At the LAK + Boltzmann transport with a constant mean free path level, CuNi2Ti (Pmmn, No. 59) (structure optimized with r2SCAN, axes chosen so that b > c > a) (remark: the same calculation in r2SCAN missed its lab check; so anisotropic that a polycrystal's value can lie far from the mean) shows an ordinary weak-field Hall coefficient at 295 K (negative if electron-like) (field along a) of 2.19 ×10⁻¹⁰ m³/C, an ordinary weak-field Hall coefficient at 295 K (negative if electron-like) (field along b) of -0.556 ×10⁻¹⁰ m³/C, an ordinary weak-field Hall coefficient at 295 K (negative if electron-like) (field along c) of 0.783 ×10⁻¹⁰ m³/C and an ordinary weak-field Hall coefficient at 295 K (negative if electron-like) (averaged over directions) of 0.805 ×10⁻¹⁰ m³/C.
According to PBEsol + Boltzmann transport with a constant relaxation time, PbCdLi2 (F-43m, No. 216) (r2SCAN-optimized geometry) (remark: the same calculation in r2SCAN missed its lab check on Hall coefficients for a constant mean free path; the lattice has imaginary phonons at 295 K in one or more functionals) has an ordinary weak-field Hall coefficient at 295 K (negative if electron-like) of -1.58 ×10⁻¹⁰ m³/C.
According to HSE06 + Boltzmann transport with a constant mean free path, Ni3Y2Si5 (Ibam, No. 72) (r2SCAN cell and atomic positions, with b > a > c) (remark: the same calculation in r2SCAN missed its lab check) has an ordinary weak-field Hall coefficient at 295 K (negative if electron-like) (field along a) of 3.42 ×10⁻¹⁰ m³/C, an ordinary weak-field Hall coefficient at 295 K (negative if electron-like) (field along b) of 8.60 ×10⁻¹⁰ m³/C, an ordinary weak-field Hall coefficient at 295 K (negative if electron-like) (field along c) of 12.1 ×10⁻¹⁰ m³/C and an ordinary weak-field Hall coefficient at 295 K (negative if electron-like) (averaged over directions) of 8.04 ×10⁻¹⁰ m³/C.
At the r2SCAN + Boltzmann transport with a constant relaxation time level, IrTiGe (Pnma, No. 62) (relaxed using the r2SCAN functional, b the shortest axis and c the longest) (remark: this method missed its lab check on Hall coefficients for a constant mean free path) shows an ordinary weak-field Hall coefficient at 295 K (negative if electron-like) (field along a) of -0.988 ×10⁻¹⁰ m³/C, an ordinary weak-field Hall coefficient at 295 K (negative if electron-like) (field along b) of 1.29 ×10⁻¹⁰ m³/C, an ordinary weak-field Hall coefficient at 295 K (negative if electron-like) (field along c) of -0.704 ×10⁻¹⁰ m³/C and an ordinary weak-field Hall coefficient at 295 K (negative if electron-like) (averaged over directions) of -0.132 ×10⁻¹⁰ m³/C.
At the r2SCAN+SOC + Boltzmann transport with a constant mean free path level, Cu3Sn (P63/mmc) (r2SCAN structure) (remark: the same calculation in r2SCAN missed its lab check) shows an ordinary weak-field Hall coefficient at 295 K (negative if electron-like) (field along a) of 1.47 ×10⁻¹⁰ m³/C, an ordinary weak-field Hall coefficient at 295 K (negative if electron-like) (field along c) of 1.93 ×10⁻¹⁰ m³/C and an ordinary weak-field Hall coefficient at 295 K (negative if electron-like) (averaged over directions) of 1.62 ×10⁻¹⁰ m³/C.
At the PBEsol + Boltzmann transport with a constant mean free path level, D022-Ga3Ti (I4/mmm, No. 139) (r2SCAN-optimized geometry) (remark: the same calculation in r2SCAN missed its lab check; a component's sign depends on the scattering that is assumed) shows an ordinary weak-field Hall coefficient at 295 K (negative if electron-like) (field along a) of 2.07 ×10⁻¹⁰ m³/C, an ordinary weak-field Hall coefficient at 295 K (negative if electron-like) (field along c) of 2.41 ×10⁻¹⁰ m³/C and an ordinary weak-field Hall coefficient at 295 K (negative if electron-like) (averaged over directions) of 2.19 ×10⁻¹⁰ m³/C.
At the HSE06 + Boltzmann transport with a constant relaxation time level, Sn2Cu5Te7 (C2, No. 5) (relaxed using the r2SCAN functional, b the shortest axis and a the longest) (remark: the same calculation in r2SCAN missed its lab check on Hall coefficients for a constant mean free path; without dispersion, so weakly bound layers or chains may lie too far apart) shows an ordinary weak-field Hall coefficient at 295 K (negative if electron-like) (averaged over directions) of 18.6 ×10⁻¹⁰ m³/C.
According to r2SCAN + Boltzmann transport with a constant mean free path, RuAl6 (Cmcm) (r2SCAN structure, axes b < a < c) (remark: this method missed its lab check; a component's sign depends on the scattering that is assumed; the bands' parts of the mean Hall coefficient nearly cancel, so unequal scattering could change even its sign; so anisotropic that a polycrystal's value can lie far from the mean) has an ordinary weak-field Hall coefficient at 295 K (negative if electron-like) (field along a) of -0.992 ×10⁻¹⁰ m³/C, an ordinary weak-field Hall coefficient at 295 K (negative if electron-like) (field along b) of -2.50 ×10⁻¹⁰ m³/C, an ordinary weak-field Hall coefficient at 295 K (negative if electron-like) (field along c) of 12.1 ×10⁻¹⁰ m³/C and an ordinary weak-field Hall coefficient at 295 K (negative if electron-like) (averaged over directions) of 2.85 ×10⁻¹⁰ m³/C.
At the PBEsol + Boltzmann transport with a constant relaxation time level, Li2CdGe (Fm-3m) (r2SCAN structure) (remark: the same calculation in r2SCAN missed its lab check on Hall coefficients for a constant mean free path; the lattice has imaginary phonons at 295 K in one or more functionals; the mean Hall coefficient's sign depends on the scattering that is assumed) shows an ordinary weak-field Hall coefficient at 295 K (negative if electron-like) of -0.838 ×10⁻¹⁰ m³/C.
According to r2SCAN + Boltzmann transport with a constant mean free path, CaCu2Ge2 (I4/mmm) (r2SCAN structure) (remark: this method missed its lab check) has an ordinary weak-field Hall coefficient at 295 K (negative if electron-like) (field along a) of 1.48 ×10⁻¹⁰ m³/C, an ordinary weak-field Hall coefficient at 295 K (negative if electron-like) (field along c) of 0.035 ×10⁻¹⁰ m³/C and an ordinary weak-field Hall coefficient at 295 K (negative if electron-like) (averaged over directions) of 0.998 ×10⁻¹⁰ m³/C.
At the LAK + Boltzmann transport with a constant relaxation time level, Pd2SrSi2 (I4/mmm, No. 139) (r2SCAN-optimized geometry) (remark: the same calculation in r2SCAN missed its lab check on Hall coefficients for a constant mean free path; a component's sign depends on the scattering that is assumed) shows an ordinary weak-field Hall coefficient at 295 K (negative if electron-like) (field along a) of 1.10 ×10⁻¹⁰ m³/C, an ordinary weak-field Hall coefficient at 295 K (negative if electron-like) (field along c) of -0.584 ×10⁻¹⁰ m³/C and an ordinary weak-field Hall coefficient at 295 K (negative if electron-like) (averaged over directions) of 0.539 ×10⁻¹⁰ m³/C.
According to r2SCAN+SOC + Boltzmann transport with a constant mean free path, SnP3 (R-3m, No. 166) (r2SCAN-optimized geometry) (remark: the same calculation in r2SCAN missed its lab check) has an ordinary weak-field Hall coefficient at 295 K (negative if electron-like) (field along a) of -3.21 ×10⁻¹⁰ m³/C, an ordinary weak-field Hall coefficient at 295 K (negative if electron-like) (field along c) of -0.427 ×10⁻¹⁰ m³/C and an ordinary weak-field Hall coefficient at 295 K (negative if electron-like) (averaged over directions) of -2.28 ×10⁻¹⁰ m³/C.
According to PBEsol + Boltzmann transport with a constant mean free path, 1T'-MoTe2 (relaxed using the r2SCAN functional, b the shortest axis and c the longest) (remark: the same calculation in r2SCAN missed its lab check; without dispersion, so weakly bound layers or chains may lie too far apart; so anisotropic that a polycrystal's value can lie far from the mean) has an ordinary weak-field Hall coefficient at 295 K (negative if electron-like) (averaged over directions) of -34.0 ×10⁻¹⁰ m³/C.
At the r2SCAN + Boltzmann transport with a constant relaxation time level, Al8Cu4Ca (I4/mmm, No. 139) (r2SCAN-optimized geometry) (remark: this method missed its lab check on Hall coefficients for a constant mean free path) shows an ordinary weak-field Hall coefficient at 295 K (negative if electron-like) (field along a) of 6.46 ×10⁻¹⁰ m³/C, an ordinary weak-field Hall coefficient at 295 K (negative if electron-like) (field along c) of 2.47 ×10⁻¹⁰ m³/C and an ordinary weak-field Hall coefficient at 295 K (negative if electron-like) (averaged over directions) of 5.13 ×10⁻¹⁰ m³/C.
According to r2SCAN + Boltzmann transport with a constant relaxation time, bcc Ta (r2SCAN-optimized geometry) (remark: this method missed its lab check on Hall coefficients for a constant mean free path) has an ordinary weak-field Hall coefficient at 295 K (negative if electron-like) of 0.768 ×10⁻¹⁰ m³/C.
At the PBEsol + Boltzmann transport with electron-phonon scattering level, Cd2Lu (P6/mmm, No. 191) (remark: the same calculation in r2SCAN missed its lab check on Hall coefficients for a constant mean free path; the lattice has imaginary phonons at 295 K in one or more functionals; the phonons aren't converged) shows an ordinary weak-field Hall coefficient at 295 K (negative if electron-like) (field along a) of -1.27 ×10⁻¹⁰ m³/C, an ordinary weak-field Hall coefficient at 295 K (negative if electron-like) (field along c) of 2.85 ×10⁻¹⁰ m³/C and an ordinary weak-field Hall coefficient at 295 K (negative if electron-like) (averaged over directions) of 0.104 ×10⁻¹⁰ m³/C.
At the r2SCAN + Boltzmann transport with a constant relaxation time level, Pt2LaB (P6_222, No. 180) (r2SCAN-optimized geometry) (remark: this method missed its lab check on Hall coefficients for a constant mean free path; a component's sign depends on the scattering that is assumed) shows an ordinary weak-field Hall coefficient at 295 K (negative if electron-like) (field along a) of -3.65 ×10⁻¹⁰ m³/C, an ordinary weak-field Hall coefficient at 295 K (negative if electron-like) (field along c) of -23.3 ×10⁻¹⁰ m³/C and an ordinary weak-field Hall coefficient at 295 K (negative if electron-like) (averaged over directions) of -10.2 ×10⁻¹⁰ m³/C.
According to LAK + Boltzmann transport with a constant mean free path, InZr3 (Pm-3m, No. 221) (r2SCAN-optimized geometry) (remark: the same calculation in r2SCAN missed its lab check) has an ordinary weak-field Hall coefficient at 295 K (negative if electron-like) of 3.69 ×10⁻¹⁰ m³/C.
According to PBEsol + Boltzmann transport with a constant relaxation time, NaGe6As6 (C2/m, No. 12) (relaxed using the r2SCAN functional, b the shortest axis and a the longest) (remark: the same calculation in r2SCAN missed its lab check on Hall coefficients for a constant mean free path; a component's sign depends on the scattering that is assumed; so anisotropic that a polycrystal's value can lie far from the mean) has an ordinary weak-field Hall coefficient at 295 K (negative if electron-like) (averaged over directions) of -8.91 ×10⁻¹⁰ m³/C.
According to r2SCAN+SOC + Boltzmann transport with a constant relaxation time, HgPt (P4/mmm, No. 123) (r2SCAN-optimized geometry) (remark: the same calculation in r2SCAN missed its lab check on Hall coefficients for a constant mean free path; the mean Hall coefficient's sign depends on the scattering that is assumed) has an ordinary weak-field Hall coefficient at 295 K (negative if electron-like) (field along a) of -0.140 ×10⁻¹⁰ m³/C, an ordinary weak-field Hall coefficient at 295 K (negative if electron-like) (field along c) of 1.42 ×10⁻¹⁰ m³/C and an ordinary weak-field Hall coefficient at 295 K (negative if electron-like) (averaged over directions) of 0.381 ×10⁻¹⁰ m³/C.
At the r2SCAN+SOC + Boltzmann transport with a constant relaxation time level, In4Sr (C2/m, No. 12) (relaxed using the r2SCAN functional, b the shortest axis and a the longest) (remark: the same calculation in r2SCAN missed its lab check on Hall coefficients for a constant mean free path; the mean Hall coefficient's sign depends on the scattering that is assumed; so anisotropic that a polycrystal's value can lie far from the mean) shows an ordinary weak-field Hall coefficient at 295 K (negative if electron-like) (averaged over directions) of 2.36 ×10⁻¹⁰ m³/C.
At the HSE06 + Boltzmann transport with a constant relaxation time level, Rh3Nb (P6_3/mmc, No. 194) (r2SCAN-optimized geometry) (remark: the same calculation in r2SCAN missed its lab check on Hall coefficients for a constant mean free path; may not be converged) shows an ordinary weak-field Hall coefficient at 295 K (negative if electron-like) (field along a) of 2.09 ×10⁻¹⁰ m³/C, an ordinary weak-field Hall coefficient at 295 K (negative if electron-like) (field along c) of 4.94 ×10⁻¹⁰ m³/C and an ordinary weak-field Hall coefficient at 295 K (negative if electron-like) (averaged over directions) of 3.04 ×10⁻¹⁰ m³/C.
According to LAK + Boltzmann transport with a constant relaxation time, InPdLi2 (F-43m, No. 216) (r2SCAN-optimized geometry) (remark: the same calculation in r2SCAN missed its lab check on Hall coefficients for a constant mean free path; the mean Hall coefficient's sign depends on the scattering that is assumed) has an ordinary weak-field Hall coefficient at 295 K (negative if electron-like) of 0.540 ×10⁻¹⁰ m³/C.
At the r2SCAN+SOC + Boltzmann transport with a constant mean free path level, L12 Ni3Ge (Pm-3m, No. 221) (r2SCAN-optimized geometry) (remark: the same calculation in r2SCAN missed its lab check; the mean Hall coefficient's sign depends on the scattering that is assumed) shows an ordinary weak-field Hall coefficient at 295 K (negative if electron-like) of 0.898 ×10⁻¹⁰ m³/C.